CaTiSeO6 in P312
functional: r2SCAN
electron effective mass: 0.74 m_0

KLaFeCl6 in P312
functional: WC
calculated band gap: 0.00 eV

PtPdSi2 in P4/mmm
functional: HSE06
DOS within ~0.2 eV of E_F: 0.274 states/eV per atom
average Fermi velocity: 10.85 10⁵ m/s

Cr4Ga in I4/m
functional: PBEsol
DOS within ~0.2 eV of E_F: 0.703 states/eV per atom
Voigt–Reuss–Hill shear modulus: 124.5 GPa
E_VRH: 319.2 GPa
C11: 406.5 GPa
C12: 149.1 GPa
C13: 167.3 GPa